DFT results

Al2SiS in I-42d, #122 (-2% axial strain in the [100] direction) was studied in DFT (LDA), where its theoretical band-gap energy equals 1.04 eV. Zn2Rb2OSeS in Cm, #8 was studied in MACE-MPA-0 (machine-learned potential), where its G_VRH equals 12.26 GPa, its Hill-averaged Young's modulus equals 31.34 GPa, its maximum phonon frequency at Γ (simulation cell) equals 593.9 cm⁻¹, its Rb2Zn2OS2–Rb2Zn2OSe2 mixing energy (C2/m endmembers as reference) equals 3.627 meV atom⁻¹, its VRH Poisson's ratio equals 0.278 and its polycrystalline P-wave velocity equals 3.081 km/s. Within DFT (r2SCAN), BaWAs3 in C2/m (at 1.5 GPa) is found to have a lowest optical-branch frequency at the BZ center (negative for an imaginary mode) of 51.92 cm⁻¹. ZnMgP in C2/m, #12 was studied in r2SCAN0, where its average volume per atom equals 18.4 A^3/atom. Ti2Zn in P-62m was studied in hybrid DFT (HSE06) (remark: doubtful: it relaxed to a cell whose proportions differ from the given one's by over 8%), where its theoretical band-gap energy equals 0.00 eV. Within DD-RSH-CAM+SOC, Cd3MgS3Se in Cm, #8 is found to have a theoretical band-gap energy of 2.72 eV. Al2GaSb3 in P3m1, #156 was studied in PET-OMAD-S (machine-learned potential), where its average volume per atom equals 28.9 A^3/atom. GaPd2Ba in R-3m, #166 was studied in DFT (r2SCAN), where its phonon-limited in-plane resistivity ρ_ab at 300 K equals 18.68 μΩ-cm, its 300 K lattice-scattering resistivity along c equals 117.0 μΩ-cm, its electron-phonon mass enhancement parameter λ equals 0.499 and its electron mean free path (EMFP) at 300 K equals 5.743 nm. Within hybrid DFT (HSE06), MoHfB4 in P6/mmm, #191 is found to have a theoretical band-gap energy of 0.00 eV. Within hybrid DFT (HSE06), AlInSe3 in Cc, #9 is found to have a theoretical band-gap energy of 2.19 eV. Within DFT (r2SCAN), eta-Hf3N2 in R-3m, #166 is found to have an electron-phonon resistivity at 300 K of 29.0 μΩ-cm. Within HISS+SOC, AuCuInGaTe4 in I-4 is found to have a theoretical band-gap energy of 0.88 eV.